Calculated properties

Q: What does rev-vdW-DF2 with HSE06 band edges give for Nb_Ga in cubic GaP (with the pure elements as reservoirs) (remark: not checked against measurements)?
A: The ΔH_f (E_F = E_VBM + E_g/2) is 1.83 eV and the stable charge state q at midgap E_F is 0.00 e.

Q: What does rev-vdW-DF2 with HSE06 band edges give for La_Al in cubic Al8SbAs7 in F-43m, No. 216 (an ordered alloy, on the 16e site with 4 As neighbours at a mean 2.48 Å, with the pure elements as reservoirs) (remark: a lower state may be missing; not converged with the cell's size; not checked against measurements)?
A: The ΔH_f (E_F = E_VBM + E_g/2) is 0.15 eV and the stable charge state q at midgap E_F is 0.00 e.

Task: estimate the HSE06 result for Si_O in monoclinic Ga2O3 (on the 4i site with 3 Ga neighbours at a mean 1.87 Å, with the pure elements as reservoirs) (remark: an unsure finite-size correction; not checked against measurements).
Answer: ΔH_f (E_F = E_VBM + E_g/2) 2.09 eV, stable charge state q at midgap E_F 6 e and formation energy in the +6 charge state with the Fermi level at the valence band maximum -10.52 eV

Q: What does rev-vdW-DF2 with HSE06 band edges give for Ge on Zn's site in MgZnSe2 in P-4m2 (an ordered alloy, with the pure elements as reservoirs) (remark: not checked against measurements)?
A: The ΔH_f (E_F = E_VBM + E_g/2) is 1.79 eV and the stable charge state q at midgap E_F is 0.00 e.

Q: What does rev-vdW-DF2 with HSE06 band edges give for Ta_Zn in orthorhombic ZnMgO2 in Pmc2_1, No. 26 (an ordered alloy, with the pure elements as reservoirs) (remark: a lower state may be missing; an unsure finite-size correction; not checked against measurements)?
A: The ΔH_f (E_F = E_VBM + E_g/2) is -2.98 eV and the stable charge state q at midgap E_F is 3 e.

Q: What does rev-vdW-DF2 with HSE06 band edges give for Sn on Te's site in BiSbTe3 in P2/m (an ordered alloy, on the 2n site with 1 Sb + 2 Bi neighbours at a mean 3.04 Å, with the pure elements as reservoirs) (remark: an unsure finite-size correction; not checked against measurements)?
A: The ΔH_f (E_F = E_VBM + E_g/2) is 0.85 eV and the stable charge state q at midgap E_F is -2 e.

Task: estimate the rev-vdW-DF2 with HSE06 band edges result for In_Ge in triclinic Ge4SeS3 in P-1, No. 2 (an ordered alloy, on the 2i site with 3 S neighbours at a mean 2.44 Å, with the pure elements as reservoirs) (remark: not checked against measurements).
Answer: ΔH_f (E_F = E_VBM + E_g/2) -0.14 eV and stable charge state q at midgap E_F -1 e

Task: estimate the r²SCAN+rVV10 with HSE06 band edges result for Li_Sb in stibnite Sb2S3 in Pnma, No. 62 (on the 4c site with 6 S neighbours at a mean 2.84 Å, with the pure elements as reservoirs) (remark: a lower state may be missing; not checked against measurements).
Answer: ΔH_f (E_F = E_VBM + E_g/2) -1.51 eV and stable charge state q at midgap E_F -2 e

Task: estimate the r²SCAN with HSE06 band edges result for Sn on As's site in luzonite Ga3AlAs4 in P-43m (an ordered alloy, with the pure elements as reservoirs) (remark: not checked against measurements).
Answer: ΔH_f (E_F = E_VBM + E_g/2) 1.90 eV and stable charge state q at midgap E_F -1 e

Task: estimate the r²SCAN with HSE06 band edges result for Rh_B in zinc-blende BAs (with the pure elements as reservoirs) (remark: not checked against measurements).
Answer: ΔH_f (E_F = E_VBM + E_g/2) 2.43 eV and stable charge state q at midgap E_F 0.00 e

Q: What does rev-vdW-DF2 with HSE06 band edges give for Sn on Mg's site in Mg3CdTe4 in P-43m (an ordered alloy, with the pure elements as reservoirs) (remark: not checked against measurements)?
A: The ΔH_f (E_F = E_VBM + E_g/2) is 2.22 eV and the stable charge state q at midgap E_F is 0.00 e.

Task: estimate the rev-vdW-DF2 with HSE06 band edges result for Bi on P's site in InAl3P4 in P-43m (an ordered alloy, with the pure elements as reservoirs) (remark: not checked against measurements).
Answer: ΔH_f (E_F = E_VBM + E_g/2) 1.97 eV and stable charge state q at midgap E_F 0.00 e

Q: What does HSE06 give for Cl_Se in rhombohedral Bi2Se3 (on the 6c site with 3 Bi neighbours at a mean 2.85 Å, with the pure elements as reservoirs) (remark: not checked against measurements)?
A: The ΔH_f (E_F = E_VBM + E_g/2) is -0.86 eV, the stable charge state q at midgap E_F is 1 e and the formation energy in the +1 charge state with the Fermi level at the valence band maximum is -1.28 eV.

Task: estimate the r²SCAN with HSE06 band edges result for P_Ti in rhombohedral TiBaO3 (with the pure elements as reservoirs) (remark: not checked against measurements).
Answer: ΔH_f (E_F = E_VBM + E_g/2) 2.98 eV and stable charge state q at midgap E_F 1 e

Task: estimate the r²SCAN+rVV10 with HSE06 band edges result for Co_Al in tetragonal Al2SbAs in P-4m2, No. 115 (an ordered alloy, with the pure elements as reservoirs) (remark: not checked against measurements).
Answer: ΔH_f (E_F = E_VBM + E_g/2) 1.83 eV and stable charge state q at midgap E_F -1 e

Q: What does HSE06 give for Re_Al in tetragonal AlInP2 in P-4m2, No. 115 (with the pure elements as reservoirs) (remark: a hybrid suits this metal reservoir poorly; not checked against measurements)?
A: The ΔH_f (E_F = E_VBM + E_g/2) is 3.25 eV, the stable charge state q at midgap E_F is 0.00 e, the formation energy in the +2 charge state with the Fermi level at the valence band maximum is 2.34 eV, the formation energy in the +1 charge state with the Fermi level at the valence band maximum is 2.54 eV, the formation energy in the 0 charge state with the Fermi level at the valence band maximum is 3.25 eV and the formation energy in the -1 charge state with the Fermi level at the valence band maximum is 5.04 eV.